First-principles data

Q: What does GGA-PBEsol give for pseudomorphic Ni on TiN(111) with a full monolayer of O on the next N sites (remark: the same calculation in r2SCAN+rVV10 missed its lab check on wetting; an idealized termination)?
A: The incremental formation energy per atom of layer 1 vs. unstrained bulk metal (negative values indicate wetting) is 2.02 eV, the differential formation energy per atom of monolayer 2 (reference: unstrained bulk metal) is 0.29 eV, the differential formation energy per atom of monolayer 3 (reference: unstrained bulk metal) is 0.60 eV, the areal energy cost of depositing the first monolayer from the bulk metal (negative if favorable) is 4.20 J/m2 and the first-layer binding energy per atom with respect to isolated gas-phase atoms (positive if bound) is 3.44 eV.

Q: What does rev-vdW-DF2 give for SiBrCl* → SiCl* + Br* on the Si-terminated (10-11) surface of hexagonal MoSi2 (remark: this method missed its lab check; the surface itself rearranges)?
A: The activation barrier relative to the adsorbed reactant is 0.33 eV.

Task: estimate the r2SCAN-D4//ωB97X-D3(BJ) result for gaseous Ru(OAc)2 (name: bis(acetato)ruthenium) (remark: the singlet is spin-contaminated, so the true gap is probably about twice this).
Answer: ΔE(triplet → singlet) excluding zero-point energy 0.35 eV

Task: estimate the r2SCAN+rVV10//rev-vdW-DF2 result for the reaction RuO(dmbd)* → Ru(dmbd)* + O* on Ru(10-15) (dmbd: 2,3-dimethylbutadiene) (remark: the same calculation in rev-vdW-DF2 missed its lab check; the barrier may be too low, as DFT didn't follow the whole path).
Answer: activation barrier relative to the adsorbed reactant 0.46 eV

Task: estimate the LAK on r2SCAN geometries result for a Zn atom (bonded to 4 O; to 5 O without the defect; 2.10 Å from the defect) at an O vacancy (charge 0; the missing O was bonded to 2 In and 2 Zn; nearest metals In at 2.0 Å, Zn at 2.0 Å, Zn at 2.1 Å, In at 2.4 Å and Zn at 3.4 Å) in a-In-Zn-O (cation ratio In:Zn = 1:2) (remark: such values missed their lab check; a learned potential made the glass; it may ionize in a larger cell).
Answer: ⁶⁷Zn quadrupolar coupling constant C_Q 28.7 MHz

Task: estimate the r2SCAN with a full core hole result for an O atom (neighbours Ga at 1.84 Å (which has 4 O), Zn at 2.09 Å (4 O), In at 2.23 Å (6 O), In at 2.30 Å (6 O)) in amorphous oxide with a metal composition of In:Ga:Zn = 2:1:2 (sample 4, generated by quenching, no defect introduced, smeared by 1 eV, energy axis anchored to the peak position measured for ZnO) (remark: not checked against measurements; a learned potential made the glass).
Answer: cross section at the 1st of 4 maxima in the O K-edge NEXAFS spectrum 1.06 Mb, absolute height of the 2nd of 4 peaks in the oxygen K-edge absorption spectrum 0.80 Mb, O K-edge XAS peak height (absolute cross section, 3rd of 4 peaks) 0.60 Mb and σ_peak (O K-edge, peak 4 of 4) 0.44 Mb

Q: What does r2SCAN+rVV10 give for an antiparallel bilayer of SnSe2 sliding from AbC AcB to AbC BaC stacking (sites lettered from the bottom, anions in capitals) (remark: not checked against measurements)?
A: The C11 component of the monolayer's 2D stiffness tensor is 70.6 N/m and the C12 component of the monolayer's 2D stiffness tensor is 17.3 N/m.

Task: estimate the r2SCAN meta-GGA result for an O atom (bonded to 1 In and 3 Ga; 2.39 Å from the defect) at interstitial H (charge -1; as H on metal; nearest metals Ga at 1.6 Å, Ga at 2.6 Å, In at 2.7 Å, Zn at 2.9 Å and Ga at 3.0 Å) in amorphous-phase InGaZnO4 (remark: not checked against measurements; a learned potential made the glass; usually not the lowest form at this charge; without the cell's charged background, about 0.2 eV higher per unit of positive charge; with the core hole its sign may differ).
Answer: ΔE_B(O 1s, initial state) with respect to the pristine-film O average -0.13 eV and initial-state O 1s core-level shift (CLS) from the same atom's binding energy in the pristine structure -0.58 eV

Q: What does HSE06 hybrid DFT give for nitrogen substituting for oxygen in amorphous indium gallium zinc oxide (In:Ga:Zn = 1:1:2) (at an O position whose bonds measured 1.92 and 1.95 Å to Zn and 2.11 Å to In before the defect was introduced) (remark: a learned potential made the glass; not checked against measurements, and a related check on crystals missed; one site in one model)?
A: The energy of the oxygen vacancy filling reaction with half a molecule of N2 (defect charge 0 unfilled and -1 filled, Fermi level at the conduction band minimum, negative if favoured) is 0.83 eV and the energy of the oxygen vacancy filling reaction with half a molecule of N2 (defect charge +2 unfilled and -1 filled, Fermi level at the conduction band minimum, negative if favoured) is 0.55 eV.

Task: estimate the RPBE//rev-vdW-DF2 result for SiCl2 adsorbed on Si-terminated CoSi2(111) (remark: the same calculation in rev-vdW-DF2 missed its lab check on binding energies).
Answer: harmonic Gibbs free energy of adsorption at 10 Pa and 200 °C -0.28 eV, harmonic Gibbs free energy of adsorption at 10 Pa and 300 °C -0.03 eV and harmonic Gibbs free energy of adsorption at 10 Pa and 400 °C 0.23 eV

Task: estimate the dielectric-dependent r2SCAN hybrid on r2SCAN geometries result for Ga-site P at the 90° As-core Shockley partial in GaAs (F-43m) (Burgers vector 1/6⟨112⟩, line along ⟨110⟩, glide plane (111), core structure: glide set, with the double-period reconstruction, one defect per 16.0 Å of line) (remark: the same calculation in r2SCAN missed its lab check in Si; the core shifts or is rebuilt, so it depends on the defects' spacing; includes the potential of a charged line, which depends on the cell).
Answer: binding energy to the dislocation (positive = attractive) for a mid-gap Fermi level, charge state -1 at the core and +2 in the bulk 1.27 eV

Task: estimate the r2SCAN meta-GGA result for C11b-WSi2 (413) twin.
Answer: minimum Si–Si separation 2.32 Å, closest Si-W approach 2.47 Å and minimum W–W separation 3.00 Å

Task: estimate the r2SCAN meta-GGA result for O interstitial in an Pt(111)/amorphous SiO2/Pt(111) stack (2.0 Å from the outermost electrode layer at interface 1, areal density 9.9×10¹³ cm⁻²) (remark: one site in one model; not checked against measurements).
Answer: formation energy at the Fermi energy of the electrode, using the O2 molecule as the chemical potential reference -1.69 eV

Q: What does transition-state theory on rev-vdW-DF2//r2SCAN+rVV10 give for the reaction N-H* + MoO2Br2 → N-MoO2Br* + HBr on AlN(0001) with 0.75 ML NH2 + 0.25 ML NH3 on the surface Al atoms (10 Pa gas pressure, 1.00 nm² cell) (remark: this method missed its lab check on sticking probabilities; the adsorbed by-product has given its proton to another atom; the polar slab has an unscreened field)?
A: The log10 of the rate constant of the reverse reaction in s⁻¹ at 250 °C is 11.3.

Q: What does r2SCAN meta-GGA give for TaRh2 (Pnma) (crystal structure from r2SCAN, cell edges b, a, c in order of increasing length)?
A: The ballistic conductance per unit area across the (111) plane is 0.305 ×10¹⁵ S/m².

Q: What does r2SCAN+rVV10 give for Mo(110) precovered with 0.5 ML O in threefold hollow sites (2×1), with 10.7 F/nm² then adsorbed (periodic surface cell, 1.12 nm² in area) (remark: a rebuilt layer, which a real surface needn't reach; this method missed its lab check on level shifts)?
A: The work function is 6.14 eV and the ΔΦ relative to the unmodified surface is 0.97 eV.

Task: estimate the r2SCAN+rVV10 result for the etch step (*Ge)(*GeH)(*Si)Si(OH) + HF(g) + HF(g) → (*Ge)(*GeH)SiF(OH) + *SiH + HF(g) (HF breaking the Si-Si back bond, with a second HF as the proton's relay) on Si0.5Ge0.5(100) with each Si–Ge dimer capped by OH at Si and H at Ge, alternating sides along the row (scission of the 2.36 Å bond at the Si center initially coordinated by one O (1.66 Å), one Si (2.36 Å) and two Ge (2.40, 2.47 Å), 1.22 nm² cell) (remark: one random arrangement of the alloy).
Answer: newly formed Si–F bond distance in the product state 1.61 Å and newly formed Si–H bond distance in the product state 1.49 Å

Q: What does r2SCAN+rVV10 give for a coherent, periodic multilayer of rock-salt-type MgO and BeO with layers parallel to (111) (4/2 cation-layer stacking, stress-free) (remark: not checked against measurements; the rock-salt cell is partly reconstructed)?
A: The E − [0.667 E(rs-MgO) + 0.333 E(wz-BeO)] is 241.1 meV per formula unit.

Task: estimate the r2SCAN+rVV10 result for the etch step (*Si)2(*SiH)SiH + I(g) → (*Si)2(*SiH)Si• + HI(g) (I• taking H) on silicon (100) surface in the 2×1 reconstruction with one hydrogen atom at each end of every dimer (simulation box with 1.18 nm² in-plane area) (remark: the saddle covers only part of the step; without the halogen atom's spin-orbit coupling).
Answer: ZPE correction to E_TS (referenced to the separated reactants) -0.03 eV

Q: What does ωB97X-D3(BJ) give for gaseous Zn(OAc)2⁻ (doublet, anion of: bis(acetato)zinc)?
A: The distance from the Zn centre to the nearest ligand O atom is 2.058 Å, the max. central atom-ligand distance d(Zn-O) is 2.513 Å, the smallest ∠(O–Zn–O) is 57 deg and the ∠(O–Zn–O)_max is 137 deg.

Task: estimate the r2SCAN-D4//ωB97X-D3(BJ) result for bond scission in a free Ru(CO)(PF3) molecule to form Ru(CO) and PF3 (remark: not checked against measurements; a ground state's spin is unsure).
Answer: BDE(0 K) 1.84 eV

Task: estimate the r2SCAN-D4/SMD//B3LYP-D4 result for the aqueous cleavage of the Si-H bond of Si(BH3⁻)(SiH3)(OH)-H (a cluster model of silicon with boron) by F⁻ (3 further explicit waters, etchant at 1 mol/L, an alternative to the lowest path found, associative path) (remark: this method missed its lab check; continuum solvation is poor at so high a charge).
Answer: largest free energy barrier at 25 °C measured from the reactants or any preceding minimum 103.3 kJ/mol

Task: estimate the ωB97M-V//ωB97X-D3(BJ) result for the gas-phase dissociation ScCl2(NCO)⁻ → ScCl(NCO)⁻ + Cl (remark: not checked against measurements).
Answer: E_diss at 0 K 5.46 eV

Task: estimate the G0W0@r2SCAN + r2SCAN+rVV10 relaxation energies result for a substitutional Pd impurity at the In site in InP (remark: less sure for a partly filled d or f shell; not converged with the cell's size; not checked against measurements).
Answer: charge-state transition level (+1/0) referenced to the VBM 0.34 eV

Task: estimate the r2SCAN meta-GGA result for wurtzite GaN doped with 45.8% Sc on the cation sites (relaxed lattice parameters and positions (zero stress), one Ga26Sc22N48 SQS, no configurational averaging) (remark: not checked against measurements).
Answer: static dielectric constant perpendicular to c at fixed strain 11.03 and κ_33 (static, fixed strain) 14.30

Q: What does transition-state theory on r2SCAN+rVV10 give for Mo(CO)6 adsorbed on a full inhibitor layer of 1-octanethiol (bound by OctSH + OH* → C8H17S* + H2O; 4.5 per nm²) on amorphous Al2O3 film surface with an areal OH density of 7.2/nm² (1.11 nm² of surface per supercell) (remark: not checked against measurements; one patch of a glass that a learned potential made; the slab has a lower form; with estimated vibrations)?
A: The decadic logarithm of the molecular desorption rate constant in s⁻¹ at 150 °C is 12.4.

Q: What does B2GP-PLYP-D3(BJ)//ωB97X-D3(BJ) give for the splitting of a free C2H5Br molecule into neutral CH2BrCH2 and H fragments (parent molecule: bromoethane) (remark: not checked against measurements)?
A: The BDE(0 K) is 4.13 eV.

Task: estimate the GGA-PBEsol result for a (100) superlattice of rutile TiO2 and ZrO2 (5 and 1 cation planes in turn, stress-free, space group P2, the ideal rutile cell's axes, single domain at 0 K and fixed strain) (remark: the same calculation in r2SCAN+rVV10 missed its lab check; the rutile cell can't hold a distortion that may lower it; functionals disagree on how polar it is; the cell is polar, so this may be a frozen ferroelectric's response; undoped rutile TiO2 comes out much too soft).
Answer: ⟨ε_s⟩ 113, static permittivity ε_⊥ perpendicular to the layers 102, static dielectric constant along a 102, total (electronic + ionic) dielectric constant along b 117 and static dielectric constant along c 121

Q: What does HSE06 on r2SCAN geometries give for hexagonal ZnO (P63mc) with B substituting for 2.78% of the Zn atoms (1.2×10²¹ cm⁻³) (neutral dopants in a periodic supercell, undoped r2SCAN lattice parameters, without SOC) (remark: this method missed its lab check)?
A: The theoretical host band gap change from the same number of free electrons alone (jellium countercharge, no dopant atoms) is -0.136 eV, the blue shift of the absorption edge of the undoped host at the same electron concentration in jellium is 1.223 eV, the optical mass of the pristine host at the same free-electron density with compensating jellium is 0.437 m_0 and the unscreened free-carrier plasma energy of the undoped crystal with as many electrons and a uniform neutralising background is 1.93 eV.

Q: What does binary-encounter-Bethe (BEB) theory on Hartree-Fock orbitals with an ωB97M-V threshold give for gaseous InH(OH) (name: hydrido(hydroxo)indium) (remark: not checked against measurements)?
A: The Maxwellian EII rate coefficient at kT_e = 2 eV is 3.2e-16 m³/s, the Maxwellian EII rate coefficient at kT_e = 3 eV is 1.9e-15 m³/s, the Maxwellian EII rate coefficient at kT_e = 5 eV is 1e-14 m³/s and the Maxwellian EII rate coefficient at kT_e = 10 eV is 4.6e-14 m³/s.

Q: What does r2SCAN+rVV10//rev-vdW-DF2 give for the reaction Ir(cod)(Cp)* → Ir(Cp)* + cod* on Ir(111) (cod: 1,5-cyclooctadiene) (remark: the same calculation in rev-vdW-DF2 missed its lab check; DFT didn't follow the whole path)?
A: The activation barrier relative to the adsorbed reactant is 1.73 eV and the TS energy vs. gas-phase reactant is 0.17 eV.

Q: What does RPBE//rev-vdW-DF2 give for the elementary step *SiF → *F + *Si on Rh(111) (remark: not checked against measurements)?
A: The reaction energy relative to isolated adsorbed species, without coadsorbate interactions is 1.98 eV.